Computed values

transition-state theory on r2SCAN+rVV10 predicts that the reaction [C6H5N]H* + MoCp2H2 → [C6H5N]MoH(C5H5)2* + H2 (MoCp2H2 = bis(cyclopentadienyl)dihydridomolybdenum) at a full inhibitor layer of aniline (bound by aniline + OH* → C6H6N* + H2O; 4.5 per nm²) on amorphous Al₂O₃ surface bearing 7.2 OH groups per nm² (1.11 nm² supercell, gas pressure 10 Pa) (remark: not checked against measurements; from a constrained structure, not a true saddle; one patch of a glass that a learned potential made; the final products' energy is unknown; the slab has a lower form; with estimated vibrations) has a log10 of the net rate per site in s⁻¹, ignoring competing reactions (150 °C) of -71.8, a log10 of the net rate per site in s⁻¹, ignoring competing reactions (250 °C) of -58.2 and a log10 of the net rate per site in s⁻¹, ignoring competing reactions (350 °C) of -49.0.

transition-state theory on ωB97M-V//r2SCAN+rVV10 gives the reaction O-H* + RuCpEt(CO)2 → O-RuEt(CO)2* + CpH (RuCpEt(CO)2 = dicarbonyl(cyclopentadienyl)(ethyl)ruthenium) at a full inhibitor layer of (dimethylamino)trimethylsilane (bound by SiMe3(NMe2) + H* → SiC3H9* + C2H7N; 0.7 per nm²) on methylated amorphous SiO₂ with 2.8 Si-CH₃/nm² and 1.4 OH/nm² (model of SiOCH) (1.45 nm² supercell, gas pressure 10 Pa) (remark: not checked against measurements; one patch of a glass that a learned potential made; the slab may have a lower form; with estimated vibrations) a log10 of the net rate per site in s⁻¹, ignoring competing reactions (150 °C) of -17.7, a log10 of the net rate per site in s⁻¹, ignoring competing reactions (250 °C) of -14.2 and a log10 of the net rate per site in s⁻¹, ignoring competing reactions (350 °C) of -12.0.

transition-state theory on ωB97M-V//r2SCAN+rVV10 predicts that the reaction O-[C8H11O2Si]* + Hf(NMe2)4 → O-Hf(NMe2)3* + [C8H11O2Si]NMe2* (Hf(NMe2)4 = tetrakis(dimethylamido)hafnium) at a full inhibitor layer of trimethoxy(phenyl)silane (bound by SiPh(OMe)3 + H* → SiC8H11O2* + CH4O; 2.5 per nm²), less one molecule per cell, on amorphous HfO₂ surface bearing 6.7 OH groups per nm² (1.19 nm² supercell, gas pressure 10 Pa) (remark: not checked against measurements; an unconfirmed saddle; one patch of a glass that a learned potential made; the product can fall back, so it assumes a further step that takes 1 s; the reference layer relaxed to a lower form; with estimated vibrations) has a log10 of the net rate per site in s⁻¹, ignoring competing reactions (150 °C) of -19.9, a log10 of the net rate per site in s⁻¹, ignoring competing reactions (250 °C) of -20.1 and a log10 of the net rate per site in s⁻¹, ignoring competing reactions (350 °C) of -20.2.

transition-state theory on rev-vdW-DF2//r2SCAN+rVV10 gives the reaction [C5H7O2]* + Ti(NMe2)4 → NMe2* + [C5H7O2]Ti(NMe2)3 (Ti(NMe2)4 = tetrakis(dimethylamido)titanium) at a full inhibitor layer of acetylacetone (enol) (bound by Hacac + NH2* → C5H7O2* + NH3; 3.4 per nm²) on amorphous Si₃N₄ film surface with NH₂ and NH site densities of 4.3 and 4.3 nm⁻², respectively (1.16 nm² supercell, gas pressure 10 Pa) (remark: not checked against measurements; from a constrained structure, not a true saddle; its edge-sharing tetrahedra may be unusually reactive; one patch of a glass that a learned potential made; the final products' energy is unknown; the slab has a lower form; with estimated vibrations) a log10 of the net rate per site in s⁻¹, ignoring competing reactions (150 °C) of -61.4, a log10 of the net rate per site in s⁻¹, ignoring competing reactions (250 °C) of -50.4 and a log10 of the net rate per site in s⁻¹, ignoring competing reactions (350 °C) of -43.0.

transition-state theory on optB88-vdW//r2SCAN+rVV10 predicts that the reaction [C4H9O3P]H* + MoCl5 → [C4H9O3P]MoCl4* + HCl at a full inhibitor layer of butylphosphonic acid (bound by BuPO3H2 → PC4H10O3* + ½ H2; 5.4 per nm²) on bare Cu(111) surface (1.48 nm² supercell, gas pressure 10 Pa) (remark: not checked against measurements; from a constrained structure, not a true saddle; the adsorbed precursor is ionized, so this holds only at about one per cell; the final products' energy is unknown; with estimated vibrations) has a log10 of the net rate per site in s⁻¹, ignoring competing reactions (250 °C) of -28.0, a log10 of the net rate per site in s⁻¹, ignoring competing reactions (400 °C) of -21.8 and a log10 of the net rate per site in s⁻¹, ignoring competing reactions (550 °C) of -17.9.

transition-state theory on rev-vdW-DF2//r2SCAN+rVV10 predicts that the reaction [C4H10O3P]H* + MoOCl4 → [C4H10O3P]MoOCl3* + HCl at a full inhibitor layer of butylphosphonic acid (bound by BuPO3H2 → PC4H10O3* + ½ H2; 5.4 per nm²) on bare W(110) surface (1.48 nm² supercell, gas pressure 10 Pa) (remark: not checked against measurements; each molecule is taken to wait as the bound ion; from a constrained structure, not a true saddle; its electronic state is in doubt; the adsorbed precursor is ionized, so this holds only at about one per cell; the final products' energy is unknown; with estimated vibrations) has a log10 of the net rate per site in s⁻¹, ignoring competing reactions (250 °C) of -20.3, a log10 of the net rate per site in s⁻¹, ignoring competing reactions (400 °C) of -13.2 and a log10 of the net rate per site in s⁻¹, ignoring competing reactions (550 °C) of -10.1.

transition-state theory on r2SCAN+rVV10 predicts that the reaction Hthd → C11H19O2* + H* (by C-H scission; Hthd = 2,2,6,6-tetramethyl-3,5-heptanedione (enol)) on bare Mo(110) surface (1.54 nm² supercell, gas pressure 10 Pa) (remark: this method missed its lab check on sticking probabilities; assumes that the H is carried off; with estimated vibrations) has a log10 of the net rate per site in s⁻¹, ignoring competing reactions (150 °C) of 4.3, a log10 of the net rate per site in s⁻¹, ignoring competing reactions (250 °C) of 4.2, a log10 of the net rate per site in s⁻¹, ignoring competing reactions (350 °C) of 4.2 and a log10 of the net rate per site in s⁻¹, ignoring competing reactions (450 °C) of 4.2.

transition-state theory on optB88-vdW//r2SCAN+rVV10 predicts that the reaction Ru(C6H6)(chd) → C12H13Ru* + H* (by C-H scission; Ru(C6H6)(chd) = (benzene)(1,3-cyclohexadiene)ruthenium) at a full inhibitor layer of acetic acid (bound by AcOH → C2H3O2* + ½ H2; 7.6 per nm²), less one molecule per cell, on bare Ru(0001) surface (1.57 nm² supercell, gas pressure 10 Pa) (remark: not checked against measurements; assumes that the H is carried off; with estimated vibrations) has a log10 of the net rate per site in s⁻¹, ignoring competing reactions (150 °C) of -22.4, a log10 of the net rate per site in s⁻¹, ignoring competing reactions (250 °C) of -18.4 and a log10 of the net rate per site in s⁻¹, ignoring competing reactions (350 °C) of -15.6.

transition-state theory on optB88-vdW//r2SCAN+rVV10 predicts that the reaction [C5H7O2]* + Ru(dmbd)(CO)3 → [C5H7O2]Ru(dmbd)(CO)2* + CO (Ru(dmbd)(CO)3 = tricarbonyl(2,3-dimethylbutadiene)ruthenium) at a full inhibitor layer of acetylacetone (enol) (bound by Hacac → C5H7O2* + ½ H2; 3.4 per nm²), less one molecule per cell, on clean (100) surface of TiN (1.78 nm² supercell, gas pressure 10 Pa) (remark: not checked against measurements; from a constrained structure, not a true saddle; its electronic state is in doubt; the final products' energy is unknown; with estimated vibrations) has a log10 of the net rate per site in s⁻¹, ignoring competing reactions (150 °C) of -29.4, a log10 of the net rate per site in s⁻¹, ignoring competing reactions (250 °C) of -24.5 and a log10 of the net rate per site in s⁻¹, ignoring competing reactions (350 °C) of -21.1.